crystal & case & functional & remark & classical (Franck-Condon) emission energy for radiative hole capture at charge -1 [eV] & vertical photoionisation energy for hole release from charge state 0 [eV] \\
\hline
monoclinic HfO2 & hafnium-site arsenic, M_tot = 1 μ_B at q = 0, M_tot = 0 μ_B at q = -1 & DD-r²SCAN & one charge is never the lowest (negative U); the host also self-traps holes; such values missed their lab check & 1.26 & 3.62 \\